First-principles data

| compound | symmetry | case | theory | remark | result |
|---|---|---|---|---|---|
| CrBr3 | - | sheet, +1.5% biaxial strain in its plane | PBE | - | ionization potential 6.35 eV |
| Hf1 Nb2 O8 Sn1 | #115 | - | MACE-MPA-0 (machine-learned potential) | without LO-TO splitting | top optical phonon 637 cm⁻¹ |